Simulation summary

compound  case  method  remark  e²qQ/h of ¹³⁷Ba [MHz]  atomic spin population (Voronoi partitioning) [electrons]
m-hafnia  barium-niobium pair (BaHf–NbHf), charge 0, spin 1/2, about C1 symmetry, nucleus: Ba with 8 O at 2.41 to 3.27 Å, part of the defect, 4.42 Å from the atom with the most spin  DD-PBE0 on HSE06 geometries  this charge is never the stable one  -116  0.022